Within revTPSS, AsCu3S4 in I-42m, no. 121 is found to have a density of states within about 0.2 eV of the Fermi energy of 0.088 states/eV per atom.